First-principles data

compound; space group; theory; V/N [Å3/atom]
MgCaSi2P4; #82; PBEsol; 20.5
Al5Ag; #164; r2SCAN; 16.2